Computed values

At the r2SCAN+D3(BJ) level, neutral Ta on the Pt site (Ta_Pt) (next to 3 S and 3 Se) in TaPt2S2Se4 in No. 156 (36-atom cell) shows an average DOS within approximately ±0.4 eV of the Fermi level of 0.358 states/eV per atom. At the r2SCAN meta-GGA level, a Pt-for-Co substitution (Pt_Co) (site 2 of 2) in FeCo2NiSe6 (iron cobalt nickel selenide) in No. 146 (1 in 6) shows an average DOS within approximately ±0.4 eV of the Fermi level of 0.561 states/eV per atom. At the HSE06 hybrid DFT level, a Li-for-Pd substitution (Li_Pd) in Fe2RhPd intermetallic in No. 123 (1 in 8) shows an average DOS within approximately ±0.4 eV of the Fermi level of 0.346 states/eV per atom, a total spin moment m_s of the cell of 0.000 μ_B and a highest spin moment of any atom of 3.620 μ_B. According to DFT-LDA, ZrSnTe4 (zirconium tin telluride) in No. 74 has an average DOS within approximately ±0.4 eV of the Fermi level of 0.560 states/eV per atom. According to HSE06 hybrid DFT, an Ag-for-Pt substitution (Ag_Pt) in PtPd3P (platinum palladium phosphide) in No. 12 (1 in 6) has an average DOS within approximately ±0.4 eV of the Fermi level of 0.292 states/eV per atom. According to r2SCAN meta-GGA, neutral Ta on the Ir site (Ta_Ir) in Ta7Ir intermetallic in No. 200 (32-atom cell) has an average DOS within approximately ±0.4 eV of the Fermi level of 0.863 states/eV per atom. At the optB86b-vdW level, TaPtSi (tantalum platinum silicide) in No. 11 shows an average DOS within approximately ±0.4 eV of the Fermi level of 0.325 states/eV per atom. At the WC level, ordered OsAl0.5In0.5O4 in No. 2 shows an average DOS within approximately ±0.4 eV of the Fermi level of 0.528 states/eV per atom, a spin polarization P close to the Fermi level of -6.42 % and a highest spin moment of any atom of 0.801 μ_B.